Computed values

Within BEEF-vdW, Sc$_4$ZrRh$_5$ in P4/mmm, No. 123 (remark: doubtful) is found to have an electronic DOS in a window of about ±0.2 eV centered on the Fermi energy of 0.511 states/eV per atom.

Within SevenNet-0 (machine-learned potential), a molybdenum atom occupying a zirconium lattice site in Zr$_3$Au$_2$Al in Fd$\bar{3}$m, No. 227 (1/12 substitution) is found to have a substitution energy of 0.74 eV.

Within DFT-HSE06, a phosphorus atom occupying an antimony lattice site (site 2 of 4) in Sb$_4$Te$_3$ in R$\bar{3}$m, No. 166 (1/32 substitution) is found to have a computed ε(lowest unoccupied) − ε(highest occupied) of 0.032 eV.

Within DFT (LDA), MnFe$_5$PdNi$_3$ in P4mm, No. 99 (remark: doubtful: it includes the strain energy of another functional's geometry) is found to have a ΔE$_f$ of 0.14 eV atom⁻¹.